DFT results

tetragonal ZrSiO4 (space group I41/amd, No. 141), barium-for-zirconium substitution | r2SCAN meta-GGA | number of unpaired spins in charge state -1 1 | number of unpaired spins in charge state -2 0.0
rhombohedral AlLaO3 (space group R-3c, No. 167), interstitial lithium atom | r2SCAN meta-GGA (remark: a lower state may be missing) | number of unpaired spins in charge state +1 0.0 | number of unpaired spins in charge state 0 1
tetragonal AlGaSb2 (space group P-4m2, No. 115), barium-for-gallium substitution, ordered alloy | r2SCAN+rVV10 | number of unpaired spins in charge state 0 1 | number of unpaired spins in charge state -1 0.0 | m_loc(Ba), q = 0, PAW-sphere projection 0.02 μB
cubic Zn4SeS3 (space group P-43m, No. 215), rhenium-for-zinc substitution, ordered alloy | r2SCAN meta-GGA (remark: the spin is unsure) | number of unpaired spins in charge state +3 2 | number of unpaired spins in charge state +2 1 | number of unpaired spins in charge state +1 0.0 | number of unpaired spins in charge state -1 4 | m_loc(Re), q = +3, PAW-sphere projection 1.34 μB | m_loc(Re), q = +2, PAW-sphere projection 0.72 μB
orthorhombic HfO2 (space group Pca21, No. 29), cobalt-for-hafnium substitution | r2SCAN meta-GGA | number of unpaired spins in charge state +2 1 | number of unpaired spins in charge state +1 2 | number of unpaired spins in charge state -1 4 | number of unpaired spins in charge state -2 3 | number of unpaired spins in charge state -3 2 | number of unpaired spins in charge state -5 0.0
cubic Al4Sb3As (space group P-43m, No. 215), nickel-for-aluminum substitution, ordered alloy | r2SCAN+rVV10 | number of unpaired spins in charge state -1 2 | m_loc(Ni), q = -1, PAW-sphere projection 1.13 μB
monoclinic Al7GaN8 (space group Cm, No. 8), interstitial palladium atom, ordered alloy | r2SCAN meta-GGA (remark: the spin is unsure; a lower state may be missing) | number of unpaired spins in charge state +4 0.0 | number of unpaired spins in charge state +3 1 | number of unpaired spins in charge state +2 2 | number of unpaired spins in charge state +1 1 | number of unpaired spins in charge state 0 0.0 | number of unpaired spins in charge state -1 1
ordered inverse spinel SnZn2O4 (space group P4122, No. 91), interstitial silver atom | r2SCAN meta-GGA (remark: the spin is unsure; a lower state may be missing; the guest may have taken a host atom's site) | number of unpaired spins in charge state +4 1 | m_loc(Ag), q = +4, PAW-sphere projection 0.27 μB
rhombohedral Bi2Te3 (space group R-3m), interstitial Fe | r2SCAN+rVV10 (remark: a lower state may be missing) | number of unpaired spins in charge state +3 5 | number of unpaired spins in charge state +2 4 | number of unpaired spins in charge state +1 3 | m_loc(Fe), q = +3, PAW-sphere projection 3.47 μB | m_loc(Fe), q = +2, PAW-sphere projection 3.35 μB | m_loc(Fe), q = +1, PAW-sphere projection 2.90 μB
cubic AlIn3As4 (space group P-43m, No. 215), strontium-for-aluminum substitution, ordered alloy | r2SCAN+rVV10 | number of unpaired spins in charge state 0 1 | number of unpaired spins in charge state -1 0.0
monoclinic Al7BN8 (space group Cm, No. 8), nickel-for-boron substitution, ordered alloy | r2SCAN meta-GGA | number of unpaired spins in charge state +1 2 | number of unpaired spins in charge state 0 3 | number of unpaired spins in charge state -1 2 | number of unpaired spins in charge state -2 1 | m_loc(Ni), q = +1, PAW-sphere projection 1.39 μB | m_loc(Ni), q = 0, PAW-sphere projection 1.79 μB
gamma-InSe, interstitial iron atom | r2SCAN+rVV10 (remark: a lower state may be missing) | number of unpaired spins in charge state +2 4 | number of unpaired spins in charge state +1 3 | number of unpaired spins in charge state 0 2 | m_loc(Fe), q = +2, PAW-sphere projection 3.47 μB | m_loc(Fe), q = +1, PAW-sphere projection 2.89 μB | m_loc(Fe), q = 0, PAW-sphere projection 2.18 μB
PbZrO3 (space group Pbam), Co on Zr's site | r2SCAN meta-GGA | number of unpaired spins in charge state +7 2 | number of unpaired spins in charge state -2 3 | number of unpaired spins in charge state -5 0.0 | m_loc(Co), q = +7, PAW-sphere projection 0.99 μB | m_loc(Co), q = -2, PAW-sphere projection 2.68 μB
bixbyite Dy2O3, interstitial titanium atom | r2SCAN meta-GGA (remark: the spin is unsure; a lower state may be missing; 4f moments left out) | number of unpaired spins in charge state +4 0.0 | number of unpaired spins in charge state +3 1 | number of unpaired spins in charge state +2 2 | number of unpaired spins in charge state +1 3 | number of unpaired spins in charge state 0 2 | m_loc(Ti), q = +3, PAW-sphere projection 0.79 μB
cubic Zn7MgSe8 (space group F-43m, No. 216), antimony-for-zinc substitution, atomically ordered alloy, substitution at the 4b Wyckoff site, 4 neighbouring Se atoms, average site–Se distance 2.47 Å | r2SCAN meta-GGA | number of unpaired spins in charge state +2 1 | number of unpaired spins in charge state +1 0.0 | number of unpaired spins in charge state 0 1 | number of unpaired spins in charge state -1 0.0 | m_loc(Sb), q = +2, PAW-sphere projection 0.09 μB | m_loc(Sb), q = 0, PAW-sphere projection 0.31 μB
cubic AlGa3P4 (space group P-43m, No. 215), gold-for-aluminum substitution, ordered alloy | r2SCAN meta-GGA (remark: the spin is unsure) | number of unpaired spins in charge state -1 1 | number of unpaired spins in charge state -2 0.0 | m_loc(Au), q = -1, PAW-sphere projection 0.19 μB